Relaxed structures from a DFT study of In on Si's site in free-standing monolayer WSi2N4

They can include metastable forms and reference structures, such as a clean host or a free molecule. Learned potentials proposed many of the starting structures, and made any amorphous part.

A slab (InN144Si71W36, net moment 1 μB), relaxed in r2SCAN+rVV10:
252
Lattice="17.354 0 0 -8.677 15.029 0 0 0 23" pbc="T T F"
N 1.446 0.835 7.945
N 4.334 0.836 7.94
N 7.228 0.836 7.927
N 10.125 0.836 7.927
N 13.02 0.836 7.94
N 15.908 0.835 7.945
N 0 3.34 7.945
N 2.888 3.338 7.945
N 5.781 3.34 7.929
N 8.677 3.34 7.922
N 11.572 3.34 7.929
N 14.465 3.338 7.945
N -1.445 5.841 7.94
N 1.445 5.841 7.94
N 4.336 5.842 7.929
N 7.23 5.845 7.919
N 10.124 5.845 7.919
N 13.017 5.842 7.929
N -2.892 8.348 7.927
N 0 8.346 7.932
N 2.891 8.348 7.927
N 5.784 8.35 7.922
N 11.569 8.35 7.922
N 8.677 8.35 7.919
N -4.34 10.856 7.927
N -1.447 10.854 7.928
N 1.446 10.854 7.928
N 4.34 10.856 7.927
N 7.232 10.858 7.929
N 10.122 10.858 7.929
N -5.788 13.363 7.94
N -2.895 13.361 7.932
N 0 13.36 7.928
N 2.895 13.361 7.932
N 5.787 13.363 7.94
N 8.677 13.364 7.945
Si 0 1.67 8.437
Si 2.889 1.67 8.443
Si 5.782 1.67 8.424
Si 8.677 1.67 8.416
Si 11.572 1.67 8.424
Si 14.464 1.67 8.443
Si -1.444 4.173 8.443
Si 1.444 4.173 8.443
Si 4.335 4.173 8.428
Si 7.23 4.175 8.414
Si 10.124 4.175 8.414
Si 13.018 4.173 8.428
Si -2.891 6.678 8.424
Si 0 6.677 8.431
Si 2.891 6.678 8.424
Si 5.784 6.679 8.414
Si 8.677 6.68 8.41
Si 11.57 6.679 8.414
Si -4.339 9.185 8.416
Si -1.446 9.183 8.421
Si 1.446 9.183 8.421
Si 4.338 9.185 8.416
Si 7.231 9.186 8.414
Si 10.123 9.186 8.414
Si -5.786 11.692 8.424
Si -2.894 11.69 8.421
Si 0 11.69 8.421
Si 2.893 11.69 8.421
Si 5.786 11.692 8.424
Si 8.677 11.693 8.428
Si -7.232 14.197 8.443
Si -4.341 14.196 8.431
Si -1.448 14.195 8.421
Si 1.447 14.195 8.421
Si 4.341 14.196 8.431
Si 7.232 14.197 8.443
N 8.677 1.669 10.149
N 7.23 4.176 10.148
N 10.124 4.176 10.148
N 5.785 6.678 10.148
N 8.677 6.68 10.145
N 11.569 6.678 10.148
N -4.338 9.185 10.149
N 4.338 9.185 10.149
N 7.232 9.185 10.148
N 10.121 9.185 10.148
N 0 1.67 10.167
N 2.89 1.668 10.178
N 5.782 1.67 10.158
N 11.572 1.67 10.158
N 14.464 1.668 10.178
N -1.444 4.174 10.178
N 1.443 4.174 10.178
N 4.335 4.173 10.163
N 13.019 4.173 10.163
N -2.891 6.678 10.158
N 0 6.678 10.166
N 2.891 6.678 10.158
N -1.446 9.185 10.155
N 1.445 9.185 10.155
N -5.786 11.692 10.158
N -2.892 11.69 10.155
N 0 11.69 10.155
N 2.892 11.69 10.155
N 5.786 11.692 10.158
N 8.677 11.694 10.163
N -7.23 14.197 10.178
N -4.34 14.195 10.166
N -1.447 14.194 10.155
N 1.446 14.194 10.155
N 4.34 14.195 10.166
N 7.23 14.197 10.178
W 0 0.009 11.431
W 2.894 -0.001 11.426
W 5.787 0 11.408
W 8.677 0 11.401
W 11.567 0 11.408
W 14.459 -0.001 11.426
W -1.439 2.501 11.431
W 1.438 2.501 11.431
W 4.339 2.504 11.416
W 7.233 2.507 11.396
W 10.121 2.507 11.396
W 13.015 2.504 11.416
W -2.892 5.011 11.416
W 0 5.013 11.426
W 2.891 5.011 11.416
W 5.784 5.01 11.4
W 8.677 5.011 11.395
W 11.57 5.01 11.4
W -1.447 7.517 11.408
W 1.447 7.517 11.408
W 4.341 7.515 11.396
W 7.232 7.514 11.395
W 10.122 7.514 11.395
W 13.013 7.515 11.396
W -2.893 10.02 11.401
W 0 10.02 11.404
W 2.892 10.02 11.401
W 5.785 10.017 11.396
W 8.677 10.02 11.4
W 11.568 10.017 11.396
W -7.23 12.525 11.416
W -4.338 12.523 11.408
W -1.446 12.524 11.404
W 1.445 12.524 11.404
W 4.337 12.523 11.408
W 7.229 12.525 11.416
N 0 1.67 12.623
N 5.799 1.674 12.648
N 8.677 1.674 12.644
N 11.554 1.674 12.648
N 7.234 4.178 12.644
N 10.12 4.178 12.644
N -2.904 6.691 12.648
N 2.903 6.691 12.648
N 5.788 6.681 12.644
N 8.677 6.68 12.643
N 11.565 6.681 12.644
N -4.342 9.183 12.644
N 4.342 9.183 12.644
N 7.231 9.181 12.644
N 10.122 9.181 12.644
N -5.781 11.675 12.648
N 5.781 11.675 12.648
N 2.897 1.666 12.682
N 14.456 1.666 12.682
N -1.445 4.182 12.682
N 1.445 4.182 12.682
N 4.343 4.178 12.656
N 13.01 4.178 12.656
N 0 6.691 12.662
N -1.448 9.188 12.653
N 1.448 9.188 12.653
N -2.891 11.687 12.653
N 0 11.69 12.653
N 2.89 11.687 12.653
N 8.677 11.684 12.656
N -7.224 14.192 12.682
N -4.329 14.189 12.662
N -1.443 14.194 12.653
N 1.442 14.194 12.653
N 4.329 14.189 12.662
N 7.224 14.192 12.682
Si 2.952 1.644 14.432
Si 14.402 1.644 14.432
Si 5.818 1.672 14.383
Si 8.677 1.673 14.38
Si 11.536 1.672 14.383
Si -1.453 4.24 14.432
Si 1.453 4.24 14.432
Si 4.338 4.175 14.395
Si 7.233 4.179 14.38
Si 10.121 4.179 14.38
Si 13.016 4.175 14.395
Si -2.911 6.708 14.383
Si 0 6.702 14.404
Si 2.91 6.708 14.383
Si 5.789 6.68 14.38
Si 8.677 6.68 14.378
Si 11.565 6.68 14.38
Si -4.341 9.183 14.38
Si -1.448 9.191 14.39
Si 1.447 9.191 14.39
Si 4.341 9.183 14.38
Si 7.233 9.181 14.38
Si 10.121 9.181 14.38
Si -5.77 11.66 14.383
Si -2.887 11.685 14.39
Si 0 11.69 14.39
Si 2.887 11.685 14.39
Si 5.769 11.66 14.383
Si 8.677 11.69 14.395
Si -7.178 14.156 14.432
Si -4.319 14.183 14.404
Si -1.44 14.192 14.39
Si 1.439 14.192 14.39
Si 4.319 14.183 14.404
Si 7.178 14.156 14.432
In 0 1.67 14.791
N 4.418 0.825 14.882
N 7.251 0.833 14.877
N 10.103 0.833 14.877
N 12.935 0.825 14.882
N 2.898 3.343 14.893
N 5.795 3.344 14.874
N 8.677 3.343 14.87
N 11.559 3.344 14.874
N 14.456 3.343 14.893
N 7.234 5.847 14.871
N 10.119 5.847 14.871
N -1.477 5.919 14.882
N 1.477 5.919 14.882
N 4.347 5.852 14.874
N 13.007 5.852 14.874
N 5.787 8.348 14.87
N 8.677 8.346 14.871
N 11.566 8.348 14.87
N -2.901 8.369 14.877
N 0 8.372 14.884
N 2.901 8.369 14.877
N -4.327 10.838 14.877
N 4.326 10.838 14.877
N 7.229 10.844 14.874
N 10.125 10.844 14.874
N -1.443 10.856 14.881
N 1.443 10.856 14.881
N -5.736 13.295 14.882
N -2.873 13.348 14.884
N 2.873 13.348 14.884
N 5.736 13.295 14.882
N 0 13.356 14.881
N 8.677 13.353 14.893
N 1.733 0.669 15.081
N 15.62 0.669 15.081
N 0 3.672 15.081

A slab (InN144Si71W36, net moment 1 μB), relaxed in HSE06:
252
Lattice="17.3367 0 0 -8.6683 15.014 0 0 0 23" pbc="T T F"
N 4.33 0.835 7.95
N 7.221 0.835 7.938
N 10.115 0.835 7.938
N 5.776 3.336 7.94
N 8.668 3.336 7.932
N 11.561 3.336 7.94
N -1.444 5.835 7.95
N 1.443 5.835 7.95
N 4.332 5.836 7.939
N 7.223 5.838 7.929
N 10.114 5.838 7.929
N 13.004 5.836 7.94
N -2.889 8.339 7.937
N 0 8.338 7.942
N 2.889 8.339 7.937
N 5.779 8.341 7.932
N 8.668 8.342 7.929
N 11.558 8.341 7.932
N -4.336 10.845 7.937
N -1.445 10.843 7.938
N 1.445 10.843 7.938
N 4.335 10.845 7.937
N 7.225 10.847 7.939
N 10.112 10.847 7.939
N -5.782 13.349 7.95
N -2.892 13.348 7.942
N 0 13.347 7.938
N 2.892 13.348 7.942
N 1.445 0.834 7.956
N 13.007 0.835 7.95
N 15.892 0.834 7.956
N 0 3.337 7.956
N 2.886 3.334 7.956
N 14.451 3.334 7.956
N 5.782 13.349 7.95
N 8.668 13.35 7.956
Si 0 1.668 8.447
Si 5.776 1.668 8.435
Si 8.668 1.668 8.426
Si 11.56 1.668 8.435
Si 4.331 4.169 8.439
Si 7.222 4.171 8.425
Si 10.114 4.17 8.425
Si 13.005 4.169 8.439
Si -2.888 6.671 8.435
Si 0 6.67 8.442
Si 2.888 6.671 8.435
Si 5.778 6.672 8.424
Si 8.668 6.673 8.421
Si 11.558 6.672 8.424
Si -4.334 9.175 8.426
Si -1.445 9.174 8.431
Si 1.444 9.174 8.431
Si 4.334 9.175 8.426
Si 7.224 9.176 8.424
Si 10.112 9.176 8.424
Si -5.78 11.68 8.434
Si -2.891 11.678 8.431
Si 0 11.678 8.431
Si 2.89 11.678 8.431
Si 5.78 11.68 8.435
Si 8.668 11.681 8.439
Si -4.337 14.181 8.441
Si -1.446 14.181 8.431
Si 1.446 14.181 8.432
Si 4.337 14.181 8.442
Si 2.886 1.668 8.454
Si 14.45 1.668 8.454
Si -1.443 4.168 8.454
Si 1.443 4.168 8.454
Si -7.225 14.183 8.454
Si 7.224 14.183 8.454
N 0 1.668 10.178
N 2.887 1.666 10.188
N 5.776 1.668 10.168
N 8.668 1.667 10.159
N 11.56 1.668 10.168
N 14.449 1.666 10.189
N -1.442 4.17 10.188
N 1.442 4.17 10.188
N 4.33 4.168 10.172
N 7.223 4.172 10.158
N 10.114 4.172 10.158
N 13.006 4.168 10.173
N -2.888 6.671 10.168
N 0 6.671 10.176
N 2.888 6.671 10.168
N 5.779 6.671 10.158
N 8.668 6.673 10.154
N 11.557 6.671 10.158
N -4.333 9.176 10.159
N -1.444 9.175 10.165
N 1.444 9.175 10.165
N 4.333 9.176 10.159
N 7.225 9.176 10.158
N 10.111 9.176 10.158
N -5.78 11.68 10.168
N -2.889 11.678 10.165
N 0 11.678 10.165
N 2.889 11.678 10.165
N 5.78 11.68 10.168
N 8.668 11.682 10.172
N -7.223 14.183 10.188
N -4.335 14.181 10.175
N -1.445 14.179 10.165
N 1.445 14.179 10.165
N 4.335 14.181 10.176
N 7.223 14.183 10.188
W 0 0.009 11.433
W 5.781 0 11.409
W 8.668 0 11.403
W 11.555 0 11.409
W 14.444 -0.001 11.428
W -1.437 2.498 11.433
W 1.437 2.498 11.433
W 4.335 2.501 11.417
W 7.226 2.504 11.398
W 10.111 2.504 11.398
W 13.002 2.501 11.417
W -2.889 5.006 11.417
W 0 5.008 11.427
W 2.889 5.006 11.417
W 5.778 5.005 11.402
W 8.668 5.006 11.396
W 11.558 5.004 11.402
W -1.446 7.509 11.409
W 1.446 7.509 11.409
W 4.337 7.508 11.398
W 7.224 7.506 11.396
W 10.112 7.506 11.396
W 13 7.508 11.397
W -2.889 10.009 11.402
W 0 10.01 11.405
W 2.889 10.01 11.403
W 5.779 10.007 11.397
W 8.668 10.01 11.401
W 11.557 10.007 11.397
W -7.222 12.512 11.417
W -4.333 12.51 11.409
W -1.444 12.511 11.405
W 1.444 12.511 11.406
W 4.333 12.51 11.409
W 7.222 12.512 11.417
W -5.776 15.012 11.427
N 0 1.668 12.618
N 5.794 1.672 12.64
N 8.668 1.672 12.637
N 11.543 1.672 12.641
N 4.339 4.174 12.649
N 7.227 4.173 12.637
N 10.11 4.173 12.637
N 12.997 4.174 12.649
N -2.901 6.684 12.64
N 2.9 6.684 12.64
N 5.783 6.674 12.637
N 8.668 6.673 12.635
N 11.554 6.674 12.637
N -4.338 9.173 12.636
N -1.447 9.179 12.645
N 1.446 9.179 12.645
N 4.337 9.173 12.637
N 7.224 9.171 12.637
N 10.112 9.171 12.637
N -5.775 11.663 12.64
N -2.888 11.675 12.645
N 0 11.678 12.646
N 2.887 11.675 12.646
N 5.775 11.663 12.64
N 8.668 11.672 12.648
N -1.441 14.18 12.646
N 1.441 14.18 12.646
N 2.895 1.664 12.673
N 14.441 1.663 12.674
N -1.444 4.178 12.673
N 1.443 4.178 12.673
N 0 6.684 12.654
N -7.216 14.177 12.673
N -4.325 14.174 12.654
N 4.324 14.174 12.654
N 7.216 14.177 12.673
Si 2.949 1.641 14.423
Si 14.387 1.641 14.423
Si 5.812 1.67 14.375
Si 8.668 1.671 14.372
Si 11.524 1.67 14.376
Si -1.452 4.236 14.423
Si 1.451 4.236 14.423
Si 4.333 4.17 14.387
Si 7.226 4.174 14.373
Si 10.111 4.174 14.373
Si 13.003 4.17 14.387
Si -2.908 6.701 14.375
Si 0 6.695 14.396
Si 2.908 6.701 14.375
Si 5.783 6.673 14.372
Si 8.668 6.673 14.37
Si 11.553 6.673 14.372
Si -4.337 9.174 14.372
Si -1.446 9.182 14.382
Si 1.446 9.182 14.382
Si 4.337 9.174 14.372
Si 7.226 9.171 14.372
Si 10.111 9.171 14.372
Si -5.764 11.648 14.375
Si 5.763 11.648 14.375
Si -2.885 11.673 14.382
Si 0 11.678 14.382
Si 2.884 11.673 14.382
Si 8.668 11.679 14.387
Si -7.17 14.142 14.423
Si 7.17 14.142 14.423
Si -4.315 14.169 14.396
Si -1.438 14.178 14.382
Si 1.438 14.178 14.382
Si 4.315 14.169 14.396
In -0.001 1.668 14.794
N 4.414 0.824 14.874
N 7.244 0.832 14.869
N 10.093 0.832 14.869
N 12.922 0.824 14.875
N 2.895 3.34 14.883
N 5.789 3.34 14.866
N 8.668 3.34 14.862
N 11.548 3.34 14.866
N 14.441 3.339 14.884
N 4.342 5.846 14.866
N 7.227 5.841 14.864
N 10.109 5.841 14.864
N 12.994 5.846 14.866
N -1.476 5.913 14.874
N 1.476 5.913 14.874
N 5.782 8.34 14.862
N 8.668 8.337 14.863
N 11.555 8.34 14.862
N -2.898 8.36 14.869
N 0 8.363 14.876
N 2.898 8.36 14.869
N -4.322 10.827 14.869
N -1.442 10.845 14.873
N 1.441 10.845 14.873
N 4.322 10.827 14.869
N 7.222 10.833 14.866
N 10.115 10.833 14.866
N -5.73 13.282 14.874
N -2.87 13.335 14.876
N 0 13.342 14.874
N 2.87 13.335 14.877
N 5.73 13.282 14.874
N 8.668 13.34 14.883
N 1.73 0.67 15.07
N 15.606 0.67 15.071
N 0 3.666 15.071

A slab (InN144Si71W36, charge -1), relaxed in r2SCAN+rVV10:
252
Lattice="17.354 0 0 -8.677 15.029 0 0 0 23" pbc="T T F"
N 1.446 0.835 7.933
N 4.335 0.836 7.929
N 7.229 0.835 7.919
N 10.125 0.835 7.919
N 13.019 0.836 7.929
N 15.907 0.835 7.933
N 0 3.34 7.933
N 2.889 3.338 7.934
N 5.781 3.339 7.92
N 8.677 3.34 7.913
N 11.572 3.339 7.92
N 14.465 3.338 7.935
N -1.445 5.841 7.929
N 1.445 5.841 7.929
N 4.336 5.843 7.92
N 7.23 5.844 7.91
N 10.123 5.844 7.91
N 13.017 5.842 7.92
N -2.892 8.348 7.919
N 0 8.347 7.923
N 2.891 8.348 7.919
N 5.784 8.35 7.913
N 11.569 8.35 7.913
N 8.677 8.35 7.91
N -4.34 10.856 7.918
N -1.447 10.854 7.92
N 1.446 10.854 7.92
N 4.339 10.856 7.919
N 7.231 10.857 7.92
N 10.122 10.857 7.92
N -5.787 13.362 7.929
N -2.895 13.361 7.923
N 0 13.36 7.92
N 2.894 13.361 7.923
N 5.787 13.362 7.929
N 8.677 13.363 7.934
Si 0 1.67 8.434
Si 2.889 1.67 8.44
Si 5.782 1.67 8.423
Si 8.677 1.67 8.415
Si 11.572 1.67 8.423
Si 14.464 1.669 8.441
Si -1.445 4.173 8.441
Si 1.444 4.173 8.441
Si 4.335 4.173 8.426
Si 7.229 4.175 8.413
Si 10.124 4.175 8.413
Si 13.018 4.173 8.427
Si -2.891 6.677 8.423
Si 0 6.677 8.43
Si 2.89 6.677 8.423
Si 5.783 6.679 8.413
Si 8.677 6.68 8.409
Si 11.57 6.679 8.413
Si -4.339 9.185 8.414
Si -1.446 9.183 8.42
Si 1.446 9.183 8.42
Si 4.338 9.185 8.414
Si 7.231 9.186 8.413
Si 10.122 9.186 8.413
Si -5.786 11.692 8.423
Si -2.894 11.69 8.42
Si 0 11.689 8.42
Si 2.893 11.69 8.42
Si 5.785 11.692 8.423
Si 8.677 11.693 8.426
Si -7.232 14.197 8.44
Si -4.342 14.196 8.43
Si -1.448 14.195 8.42
Si 1.447 14.195 8.42
Si 4.341 14.196 8.43
Si 7.231 14.197 8.441
N 8.677 1.669 10.144
N 7.229 4.176 10.143
N 10.124 4.176 10.143
N 5.785 6.678 10.143
N 8.677 6.68 10.14
N 11.568 6.678 10.143
N -4.338 9.185 10.144
N 4.338 9.185 10.144
N 7.232 9.185 10.143
N 10.121 9.185 10.143
N 0 1.67 10.159
N 2.89 1.668 10.17
N 5.782 1.67 10.152
N 11.572 1.67 10.153
N 14.463 1.668 10.17
N -1.444 4.174 10.17
N 1.443 4.174 10.17
N 4.335 4.173 10.157
N 13.018 4.173 10.157
N -2.891 6.677 10.152
N 0 6.677 10.16
N 2.891 6.677 10.152
N -1.446 9.184 10.151
N 1.445 9.184 10.151
N -5.787 11.692 10.152
N -2.893 11.69 10.151
N 0 11.689 10.151
N 2.892 11.69 10.151
N 5.786 11.692 10.152
N 8.677 11.693 10.157
N -7.231 14.197 10.17
N -4.341 14.196 10.16
N -1.447 14.194 10.151
N 1.447 14.194 10.151
N 4.34 14.196 10.16
N 7.23 14.197 10.17
W 0 0.008 11.425
W 2.892 0 11.424
W 5.785 0.001 11.405
W 8.677 0.001 11.399
W 11.568 0.001 11.405
W 14.461 0 11.424
W -1.439 2.501 11.425
W 1.439 2.501 11.425
W 4.337 2.505 11.413
W 7.232 2.507 11.394
W 10.122 2.507 11.394
W 13.016 2.505 11.413
W -2.892 5.009 11.413
W 0 5.01 11.424
W 2.891 5.009 11.413
W 5.784 5.01 11.398
W 8.677 5.011 11.392
W 11.569 5.01 11.398
W -1.447 7.515 11.405
W 1.447 7.515 11.405
W 4.341 7.515 11.394
W 7.232 7.514 11.392
W 10.122 7.514 11.392
W 13.013 7.515 11.394
W -2.893 10.019 11.399
W 0 10.02 11.402
W 2.893 10.019 11.399
W 5.786 10.017 11.394
W 8.677 10.02 11.398
W 11.568 10.017 11.394
W -7.232 12.525 11.413
W -4.339 12.523 11.405
W -1.447 12.524 11.402
W 1.446 12.524 11.402
W 4.338 12.523 11.405
W 7.231 12.525 11.413
N 0 1.67 12.62
N 5.799 1.675 12.649
N 8.677 1.674 12.644
N 11.555 1.675 12.649
N 7.234 4.178 12.644
N 10.12 4.178 12.644
N -2.904 6.69 12.649
N 2.903 6.69 12.649
N 5.788 6.681 12.644
N 8.677 6.68 12.643
N 11.565 6.681 12.644
N -4.343 9.183 12.644
N 4.342 9.182 12.644
N 7.231 9.181 12.644
N 10.122 9.181 12.644
N -5.782 11.675 12.648
N 5.781 11.675 12.649
N 2.895 1.666 12.684
N 14.458 1.666 12.684
N -1.445 4.18 12.684
N 1.444 4.18 12.684
N 4.344 4.178 12.657
N 13.01 4.178 12.657
N 0 6.689 12.662
N -1.448 9.187 12.653
N 1.448 9.187 12.653
N -2.891 11.687 12.653
N 0 11.689 12.653
N 2.891 11.687 12.653
N 8.677 11.683 12.657
N -7.226 14.193 12.683
N -4.331 14.19 12.662
N -1.443 14.195 12.653
N 1.443 14.195 12.653
N 4.33 14.19 12.662
N 7.226 14.193 12.684
Si 2.95 1.643 14.43
Si 14.403 1.643 14.43
Si 5.817 1.671 14.38
Si 8.677 1.673 14.377
Si 11.536 1.671 14.38
Si -1.451 4.239 14.43
Si 1.451 4.239 14.43
Si 4.337 4.174 14.392
Si 7.232 4.178 14.377
Si 10.121 4.178 14.377
Si 13.017 4.174 14.392
Si -2.91 6.708 14.38
Si 0 6.702 14.4
Si 2.91 6.707 14.38
Si 5.788 6.68 14.377
Si 8.677 6.68 14.375
Si 11.565 6.68 14.377
Si -4.341 9.183 14.376
Si -1.448 9.191 14.387
Si 1.447 9.191 14.387
Si 4.34 9.183 14.376
Si 7.233 9.181 14.377
Si 10.121 9.181 14.377
Si -5.77 11.66 14.38
Si -2.888 11.685 14.387
Si 0 11.69 14.387
Si 2.887 11.685 14.387
Si 5.769 11.66 14.38
Si 8.677 11.691 14.391
Si -7.178 14.158 14.43
Si -4.32 14.183 14.4
Si -1.44 14.192 14.387
Si 1.439 14.192 14.387
Si 4.319 14.184 14.4
Si 7.178 14.158 14.43
In 0 1.67 14.759
N 4.419 0.825 14.886
N 7.251 0.833 14.881
N 10.102 0.833 14.881
N 12.935 0.825 14.887
N 2.898 3.344 14.898
N 5.795 3.344 14.878
N 8.677 3.343 14.874
N 11.558 3.344 14.878
N 14.455 3.343 14.898
N 7.234 5.847 14.875
N 10.119 5.847 14.875
N -1.478 5.92 14.886
N 1.477 5.92 14.886
N 4.347 5.852 14.878
N 13.007 5.852 14.878
N 5.787 8.348 14.874
N 8.677 8.345 14.875
N 11.566 8.348 14.874
N -2.901 8.369 14.881
N 0 8.373 14.888
N 2.901 8.369 14.881
N -4.327 10.838 14.881
N 4.326 10.838 14.881
N 7.228 10.843 14.878
N 10.125 10.843 14.878
N -1.443 10.856 14.885
N 1.443 10.856 14.885
N -5.736 13.295 14.886
N -2.873 13.348 14.888
N 2.872 13.348 14.888
N 5.735 13.295 14.886
N 0 13.356 14.885
N 8.677 13.352 14.898
N 1.733 0.669 15.089
N 15.62 0.669 15.09
N 0 3.672 15.089

A slab (InN144Si71W36, charge -1), relaxed in HSE06:
252
Lattice="17.3367 0 0 -8.6683 15.014 0 0 0 23" pbc="T T F"
N 1.445 0.834 7.943
N 4.33 0.835 7.938
N 7.222 0.834 7.928
N 10.115 0.834 7.928
N 13.006 0.835 7.938
N 15.892 0.834 7.943
N 0 3.337 7.943
N 2.886 3.335 7.944
N 5.776 3.336 7.929
N 8.668 3.336 7.922
N 11.561 3.336 7.929
N 14.45 3.335 7.944
N -1.444 5.835 7.938
N 1.443 5.835 7.938
N 4.332 5.837 7.929
N 7.223 5.838 7.919
N 10.114 5.838 7.919
N 13.004 5.836 7.929
N -2.889 8.339 7.927
N 0 8.338 7.932
N 2.889 8.339 7.927
N 5.779 8.341 7.922
N 8.668 8.342 7.919
N 11.558 8.341 7.922
N -4.335 10.845 7.927
N -1.445 10.843 7.929
N 1.445 10.843 7.929
N 4.335 10.845 7.928
N 7.225 10.846 7.929
N 10.112 10.846 7.929
N -5.782 13.349 7.938
N -2.892 13.347 7.932
N 0 13.346 7.929
N 2.892 13.347 7.932
N 5.781 13.349 7.938
N 8.668 13.35 7.944
Si 0 1.668 8.444
Si 5.776 1.668 8.432
Si 8.668 1.668 8.424
Si 11.561 1.668 8.432
Si 4.331 4.169 8.436
Si 7.222 4.17 8.422
Si 10.114 4.17 8.422
Si 13.005 4.169 8.436
Si -2.888 6.67 8.432
Si 0 6.67 8.439
Si 2.888 6.671 8.432
Si 5.778 6.672 8.422
Si 8.668 6.673 8.418
Si 11.559 6.672 8.422
Si -4.334 9.175 8.424
Si -1.445 9.174 8.429
Si 1.444 9.174 8.429
Si 4.334 9.175 8.424
Si 7.224 9.177 8.422
Si 10.113 9.177 8.422
Si -5.78 11.68 8.432
Si -2.891 11.679 8.429
Si 0 11.678 8.429
Si 2.891 11.679 8.429
Si 5.78 11.68 8.432
Si 8.668 11.681 8.436
Si -4.337 14.182 8.439
Si -1.446 14.181 8.429
Si 1.446 14.181 8.43
Si 4.337 14.182 8.439
Si 2.886 1.668 8.45
Si 14.45 1.668 8.45
Si -1.443 4.168 8.45
Si 1.443 4.168 8.45
Si -7.225 14.183 8.45
Si 7.224 14.183 8.45
N 8.668 6.673 10.148
N 0 1.668 10.169
N 2.887 1.666 10.179
N 5.776 1.669 10.161
N 8.668 1.668 10.153
N 11.561 1.669 10.162
N 14.449 1.666 10.18
N -1.442 4.17 10.179
N 1.442 4.17 10.179
N 4.331 4.169 10.165
N 7.223 4.172 10.152
N 10.114 4.172 10.152
N 13.006 4.169 10.166
N -2.888 6.67 10.161
N 0 6.67 10.169
N 2.888 6.67 10.161
N 5.779 6.671 10.152
N 11.557 6.671 10.152
N -4.334 9.176 10.153
N -1.444 9.175 10.159
N 1.444 9.175 10.159
N 4.334 9.176 10.153
N 7.225 9.176 10.152
N 10.111 9.175 10.152
N -5.781 11.68 10.161
N -2.89 11.678 10.159
N 0 11.678 10.159
N 2.89 11.679 10.16
N 5.78 11.68 10.161
N 8.668 11.681 10.165
N -7.223 14.183 10.179
N -4.337 14.181 10.169
N -1.446 14.18 10.16
N 1.446 14.18 10.16
N 4.336 14.181 10.169
N 7.223 14.183 10.18
W 0 0.009 11.426
W 2.889 0 11.424
W 5.78 0.001 11.406
W 8.668 0.001 11.4
W 11.557 0.001 11.406
W 14.447 0 11.425
W -1.438 2.498 11.426
W 1.437 2.498 11.426
W 4.333 2.502 11.414
W 7.225 2.505 11.395
W 10.112 2.505 11.395
W 13.003 2.502 11.414
W -2.889 5.004 11.414
W 0 5.005 11.424
W 2.889 5.004 11.414
W 5.779 5.005 11.398
W 8.668 5.006 11.393
W 11.558 5.005 11.398
W -1.446 7.507 11.406
W 1.446 7.507 11.406
W 4.337 7.507 11.394
W 7.225 7.506 11.392
W 10.112 7.506 11.392
W 13 7.507 11.394
W -2.89 10.009 11.399
W 0 10.009 11.402
W 2.89 10.009 11.4
W 5.78 10.007 11.394
W 8.668 10.009 11.398
W 11.556 10.007 11.394
W -7.224 12.513 11.414
W -4.334 12.511 11.405
W -1.445 12.512 11.402
W 1.445 12.512 11.403
W 4.334 12.511 11.406
W 7.224 12.513 11.414
N 0 1.668 12.617
N 5.793 1.673 12.641
N 8.668 1.673 12.636
N 11.544 1.673 12.641
N 4.34 4.174 12.649
N 7.227 4.173 12.636
N 10.11 4.173 12.636
N 12.997 4.174 12.649
N -2.901 6.683 12.641
N 2.9 6.683 12.641
N 5.783 6.674 12.636
N 8.668 6.673 12.635
N 11.554 6.674 12.636
N -4.338 9.173 12.636
N -1.447 9.178 12.645
N 1.447 9.178 12.645
N 4.338 9.173 12.636
N 7.224 9.171 12.636
N 10.112 9.171 12.636
N -5.776 11.663 12.641
N -2.888 11.675 12.645
N 0 11.678 12.645
N 2.888 11.675 12.645
N 5.776 11.663 12.641
N 8.668 11.671 12.649
N -1.442 14.18 12.645
N 1.442 14.18 12.645
N 2.893 1.665 12.676
N 14.443 1.665 12.676
N -1.444 4.175 12.676
N 1.443 4.175 12.676
N 0 6.682 12.654
N -7.219 14.179 12.676
N -4.326 14.175 12.654
N 4.326 14.175 12.655
N 7.218 14.179 12.676
Si 2.948 1.64 14.421
Si 14.388 1.64 14.422
Si 5.812 1.67 14.372
Si 8.668 1.671 14.368
Si 11.525 1.67 14.372
Si -1.45 4.235 14.421
Si 1.45 4.235 14.421
Si 4.332 4.17 14.383
Si 7.225 4.174 14.369
Si 10.111 4.174 14.369
Si 13.004 4.169 14.383
Si -2.907 6.7 14.372
Si 0 6.694 14.392
Si 2.907 6.701 14.372
Si 5.783 6.673 14.368
Si 8.668 6.673 14.366
Si 11.554 6.673 14.368
Si -4.337 9.174 14.368
Si -1.446 9.182 14.378
Si 1.446 9.182 14.378
Si 4.336 9.174 14.368
Si 7.226 9.172 14.368
Si 10.111 9.172 14.368
Si -5.764 11.649 14.372
Si 5.764 11.649 14.372
Si -2.885 11.673 14.378
Si 0 11.678 14.378
Si 2.884 11.673 14.378
Si 8.668 11.68 14.383
Si -7.17 14.143 14.421
Si 7.17 14.143 14.422
Si -4.316 14.169 14.392
Si -1.439 14.178 14.378
Si 1.438 14.178 14.378
Si 4.315 14.169 14.392
In -0.001 1.668 14.761
N 4.415 0.824 14.879
N 7.244 0.832 14.873
N 10.092 0.832 14.873
N 12.922 0.823 14.88
N 2.895 3.34 14.889
N 5.789 3.34 14.87
N 8.668 3.34 14.866
N 11.547 3.34 14.87
N 14.441 3.339 14.89
N 4.343 5.846 14.87
N 7.227 5.841 14.867
N 10.109 5.841 14.867
N 12.994 5.846 14.87
N -1.476 5.914 14.879
N 1.476 5.914 14.879
N 5.782 8.34 14.865
N 8.668 8.337 14.866
N 11.555 8.34 14.865
N -2.898 8.36 14.872
N 0 8.364 14.88
N 2.898 8.36 14.872
N -4.322 10.827 14.872
N -1.442 10.845 14.876
N 1.441 10.845 14.876
N 4.322 10.827 14.873
N 7.221 10.833 14.87
N 10.115 10.832 14.87
N -5.73 13.281 14.879
N -2.87 13.335 14.88
N 0 13.342 14.876
N 2.87 13.335 14.88
N 5.729 13.282 14.879
N 8.668 13.339 14.889
N 1.73 0.67 15.079
N 15.606 0.67 15.081
N 0 3.666 15.08
